Compound & Method & Remark & E_m of the Cl–vacancy complex on Cu sites, ∥ [11-1] [eV] & Chlorine interstitial or interstitialcy migration barrier in the [1-10] direction [eV] & Chlorine interstitial or interstitialcy migration barrier in the [11-1] direction [eV] \\
\hline
grain boundary diffusion of Cl along the Σ3(112)[1-10] symmetric tilt boundary of fcc Cu & DFT-PBEsol & the same calculation in r2SCAN missed its lab check & 1.03 & 0.31 & 0.68 \\